{"compound": "tetragonal Nd2Hf2O5S2", "space_group": "I4/mmm", "method": "r2SCAN meta-GGA", "Bader partial charge averaged over Nd sites [e]": 2.09, "Bader partial charge averaged over Hf sites [e]": 2.68, "Bader partial charge averaged over O sites [e]": -1.38, "Bader partial charge averaged over S sites [e]": -1.33}
{"compound": "orthorhombic ScPdGa2", "space_group": "Pnma", "method": "r2SCAN meta-GGA", "Bader partial charge averaged over Sc sites [e]": 1.57, "Bader partial charge averaged over Pd sites [e]": -0.96, "Bader partial charge averaged over Ga sites [e]": -0.31}
{"compound": "orthorhombic SrMnO3", "space_group": "C222_1", "method": "r2SCAN+U", "Bader partial charge averaged over Sr sites [e]": 1.65, "Bader partial charge averaged over Mn sites [e]": 1.97, "Bader partial charge averaged over O sites [e]": -1.21}
{"compound": "rhombohedral Bi2MgTe4", "space_group": "R-3m", "method": "r2SCAN+rVV10", "Bader partial charge averaged over Bi sites [e]": 0.81, "Bader partial charge averaged over Mg sites [e]": 1.62, "Bader partial charge averaged over Te sites [e]": -0.81}